Calculated properties

Pd2AgAl3 (P4/mmm)
functional: r²SCAN
absorption of a small sphere in water (400 to 700 nm): 20 μm²/μm³
absorption of a small sphere in water (700 to 1350 nm): 7.5 μm²/μm³

tetragonal Nb3Ta2Hf (P4/mmm)
functional: r²SCAN
absorption of a small sphere in water (400 to 700 nm): 18 μm²/μm³
absorption of a small sphere in water (700 to 1350 nm): 3.6 μm²/μm³

cubic SnFeNb (F-43m)
functional: r²SCAN
absorption of a small sphere in water (400 to 700 nm): 8.8 μm²/μm³
absorption of a small sphere in water (700 to 1350 nm): 3.1 μm²/μm³

trigonal Sn2NbZr3C2 (P3m1)
functional: r²SCAN
absorption of a small sphere in water (400 to 700 nm): 13 μm²/μm³
absorption of a small sphere in water (700 to 1350 nm): 6.6 μm²/μm³

cubic Rh4CaAs12 (Im-3)
functional: r²SCAN
absorption of a small sphere in water (400 to 700 nm): 5.9 μm²/μm³
absorption of a small sphere in water (700 to 1350 nm): 3.3 μm²/μm³

cubic Sn12Pt4Sr (Im-3)
functional: r²SCAN
absorption of a small sphere in water (400 to 700 nm): 14 μm²/μm³
absorption of a small sphere in water (700 to 1350 nm): 5.3 μm²/μm³

Sn3BiAs4 (Cmmm)
functional: r²SCAN+rVV10
absorption of a small sphere in water (400 to 700 nm): 5.8 μm²/μm³
absorption of a small sphere in water (700 to 1350 nm): 2.7 μm²/μm³

rhombohedral Al2Hf5C3 (R-3m)
functional: r²SCAN
absorption of a small sphere in water (400 to 700 nm): 15 μm²/μm³
absorption of a small sphere in water (700 to 1350 nm): 6.6 μm²/μm³

orthorhombic Al4Ga4Ca3 (Immm)
functional: r²SCAN
absorption of a small sphere in water (400 to 700 nm): 10 μm²/μm³
absorption of a small sphere in water (700 to 1350 nm): 3.3 μm²/μm³

LaRh4Ge6 (I-42m)
functional: r²SCAN
absorption of a small sphere in water (400 to 700 nm): 9.9 μm²/μm³
absorption of a small sphere in water (700 to 1350 nm): 3.9 μm²/μm³

tetragonal RhBa2N (P4/mmm)
functional: r²SCAN+rVV10
absorption of a small sphere in water (400 to 700 nm): 33 μm²/μm³
absorption of a small sphere in water (700 to 1350 nm): 6.7 μm²/μm³

tetragonal RuNiCr2 (I4/mmm)
functional: r²SCAN
absorption of a small sphere in water (400 to 700 nm): 9.6 μm²/μm³
absorption of a small sphere in water (700 to 1350 nm): 3.5 μm²/μm³

monoclinic Nb3Sc2Si4 (P21/c)
functional: r²SCAN
absorption of a small sphere in water (400 to 700 nm): 13 μm²/μm³
absorption of a small sphere in water (700 to 1350 nm): 4.8 μm²/μm³

MnTiN2 (I41/amd)
functional: r²SCAN
absorption of a small sphere in water (400 to 700 nm): 24 μm²/μm³
absorption of a small sphere in water (700 to 1350 nm): 9.6 μm²/μm³

monoclinic TiSeS (P21/m)
functional: r²SCAN+rVV10
absorption of a small sphere in water (400 to 700 nm): 16 μm²/μm³
absorption of a small sphere in water (700 to 1350 nm): 3.6 μm²/μm³

VPt5Ge (P4/mmm)
functional: r²SCAN
absorption of a small sphere in water (400 to 700 nm): 7.9 μm²/μm³
absorption of a small sphere in water (700 to 1350 nm): 3.1 μm²/μm³

Ni16Zr6Si7 G-phase
functional: r²SCAN
absorption of a small sphere in water (400 to 700 nm): 14 μm²/μm³
absorption of a small sphere in water (700 to 1350 nm): 5.8 μm²/μm³

ErCoGa5 (P4/mmm)
functional: r²SCAN
absorption of a small sphere in water (400 to 700 nm): 9.2 μm²/μm³
absorption of a small sphere in water (700 to 1350 nm): 5.2 μm²/μm³

orthorhombic Ga2YCa (Amm2)
functional: r²SCAN
absorption of a small sphere in water (400 to 700 nm): 21 μm²/μm³
absorption of a small sphere in water (700 to 1350 nm): 6.7 μm²/μm³

MgPtCu4 (F-43m)
functional: r²SCAN
absorption of a small sphere in water (400 to 700 nm): 15 μm²/μm³
absorption of a small sphere in water (700 to 1350 nm): 4.9 μm²/μm³

tetragonal Cu3FeTi8 (P4/mmm)
functional: r²SCAN
absorption of a small sphere in water (400 to 700 nm): 13 μm²/μm³
absorption of a small sphere in water (700 to 1350 nm): 3.9 μm²/μm³

Au2Al (Pnma)
functional: r²SCAN
absorption of a small sphere in water (400 to 700 nm): 11 μm²/μm³
absorption of a small sphere in water (700 to 1350 nm): 2.8 μm²/μm³

BaCu6P4 (I4/mmm)
functional: r²SCAN
absorption of a small sphere in water (400 to 700 nm): 30 μm²/μm³
absorption of a small sphere in water (700 to 1350 nm): 5.1 μm²/μm³

Y4BS3 (Cmmm)
functional: r²SCAN
absorption of a small sphere in water (400 to 700 nm): 22 μm²/μm³
absorption of a small sphere in water (700 to 1350 nm): 11 μm²/μm³